Calculated properties

crystal  space group  case  theory  remark  result
adsorbed RhCl on Rh(111) with preadsorbed CN at 2.0 per nm²  -  surface cell area 1.01 nm²  optB88-vdW//rev-vdW-DF2  the same calculation in rev-vdW-DF2 missed its lab check on clean surfaces  formation energy (reference species: Rh(s), HCl(g), H2(g)) -1.12 eV; coverage-induced change in adsorption energy from the clean surface (positive if weaker) -1.25 eV
Ti(cyclo[CCHCHCHCH])Cl3 adsorbed on Al-terminated γ-TiAl(110)  -  -  rev-vdW-DF2  this method missed its lab check  reaction energy to form it from solid titanium and gaseous CH4, HCl and H2 -0.03 eV
OSiO adsorbed on Si-terminated tetragonal MoSi2(112)  -  -  RPBE//rev-vdW-DF2  the same calculation in rev-vdW-DF2 missed its lab check; the surface itself rearranges  formation energy relative to H2O(g), SiH4(g) and H2(g) -1.88 eV
CH3C(C)CHC on O-precovered Ru(0001) (11.8 O/nm²)  -  surface cell area 1.02 nm²  RPBE//rev-vdW-DF2  the same calculation in rev-vdW-DF2 missed its lab check on clean surfaces  formation energy relative to CH4(g) and H2(g) 7.54 eV; coverage-induced change in adsorption energy from the clean surface (positive if weaker) 2.06 eV
substitutional N at the O site in a-InGaZnO with In:Ga:Zn = 2:3:1  -  for EF at the conduction band minimum and ½N2 and ½O2 reservoirs, at the oxygen site formerly bound to gallium at 1.94 and 2.06 Å and indium at 2.23 and 2.37 Å  HSE06  a learned potential made the glass; not checked against measurements, and a related check on crystals missed; a single hole may be bound too weakly; one site in one model  defect formation energy E^f[X^q] for q = 0 4.79 eV
NH2 adsorbed on Si-terminated HfSi(210) (axes b < c < a)  -  -  rev-vdW-DF2  this method missed its lab check  formation energy relative to NH3(g) and H2(g) -0.85 eV
(CH3)3CN on Si-terminated Mo3Si(110)  -  -  optB88-vdW//rev-vdW-DF2  the same calculation in rev-vdW-DF2 missed its lab check  formation energy relative to CH4(g), NH3(g) and H2(g) 1.71 eV
O vacancy near the Al2O3/As-terminated In0.5Ga0.5As(001) interface  -  2.8 Å into the amorphous Al2O3 from interface 1, the upper As-terminated (001) face of In0.5Ga0.5As against Al2O3, at a site bonded to 3 Al, Fermi level at the VBM of In0.5Ga0.5As, against O2 molecules  HSE06  one site in one model; not checked against measurements  E^f (q = 0) 6.23 eV
VN  P-6m2  neutral V vacancy  PBEsol on r²SCAN geometries  not checked against measurements  E_f (bulk V reference) 4.79 eV
MoO(OH)I2 adsorbed on the Mo(321) surface  -  -  rev-vdW-DF2  this method missed its lab check; a bond is so stretched that an adsorbate may be little more than its pieces; some starts fell apart, so it may be short-lived  reaction energy to form it from solid molybdenum and gaseous HI, H2O and H2 -7.67 eV
substitutional N at the O site in a-InGaZnO with In:Ga:Zn = 1:3:2  -  O site, originally CN = 3 with r(O–Ga) = 1.87, 1.87, 1.88 Å, EC − EF = 0, w.r.t. ½N2 and ½O2  HSE06  a learned potential made the glass; not checked against measurements, and a related check on crystals missed; a single hole may be bound too weakly; one site in one model  defect formation energy E^f[X^q] for q = 0 4.51 eV
interstitial F in amorphous In-Ga oxide (In:Ga = 2:1)  -  mean over sites, Fermi level at the conduction band minimum, against ½F2  HSE06  a learned potential made the glass; not checked against measurements  defect formation energy E^f[X^q] for q = -1 -2.76 eV
SiC(CH3)(NCH3)2 adsorbed on the Ir(111) surface  -  -  r²SCAN+rVV10//rev-vdW-DF2  the same calculation in rev-vdW-DF2 missed its lab check  formation energy relative to CH4(g), NH3(g), SiH4(g) and H2(g) 4.17 eV
Ti(CH3)Cp2 adsorbed on Si-terminated C54-TiSi2(111)  -  -  r²SCAN+rVV10//rev-vdW-DF2  the same calculation in rev-vdW-DF2 missed its lab check; some starts fell apart, so it may be short-lived  formation energy (reference species: Ti(s), CH4(g), H2(g)) 10.91 eV
cyclo[C(CH3)(SiI2)CHCHCHCH] adsorbed on Sc/Si-terminated ScSi(010) (axes c < a < b)  -  -  rev-vdW-DF2  this method missed its lab check; a pose with a barely broken bond is lower; some starts fell apart, so it may be short-lived  formation energy relative to CH4(g), SiH4(g), HI(g) and H2(g) 3.00 eV
substitutional Cl at the O site in a-InGaZnO with In:Ga:Zn = 2:1:2  -  nearest neighbors of the original O atom: Ga (1.94 Å), Zn (1.98 Å), Zn (1.99 Å), In (2.22 Å), EF = EC, vs. ½Cl2 and ½O2  r2SCAN  a learned potential made the glass; not checked against measurements; one site in one model  defect formation energy E^f[X^q] for q = +1 1.73 eV